Computed values

Q: What does r²SCAN+rVV10 give for the etch step (*Si)(*SiH)2Si• + CH2F2(g) → (*Si)(*SiH)2SiF + CH2F(g) (the dangling bond taking F from CH2F2) on H/Si(110) at a coverage of one H on every top-layer Si atom (in-plane cell area of 1.25 nm²) (remark: its k-points omit Γ, so the gap may be too wide)?
A: The calculated gap of the thin slab with its surface states (before the step) is 1.21 eV, the calculated gap of the thin slab with its surface states (at the transition state) is 0.88 eV and the calculated gap of the thin slab with its surface states (after the step, with any gaseous product gone) is 2.08 eV.